Calculations on the (110) surface of sulvanite-type Cu3TaSe4 (P-43m) with r2SCAN meta-GGA yield a specific surface energy of 0.60 J/m^2.
Calculations on hexagonal PdAl₂O₄H (#194) with r2SCAN meta-GGA (remark: the magnetic order is undecided) yield a highest magnetic moment on any atom of 0.09 μB, a saturation magnetic polarisation Js of 0.00 T, an absolute DOS spin polarization at EF of 0.00 % and a magnetic energy difference ΔE = E_other − EFM (lowest-energy other order) of 0.0 meV per magnetic atom.